Simulation summary

According to HSE, an As atom (bonded to 1 H at 1.51 Å, 1 Al at 2.44 Å, 1 Ga at 2.53 Å and 1 In at 2.65 Å; bonded to the added H; 1.4 Å into the In0.5Ga0.5As from the interface) at a regular As-As bond with added H (charge +1; 1.4 Å into the In0.5Ga0.5As from the interface) in a stack of Al2O3 film on the As-terminated In0.5Ga0.5As(001) substrate (remark: one small model of the interface; the alloy is an ordered stand-in) has a ground-state intrinsic atomic orbital charge q_IAO of As of -0.12 e.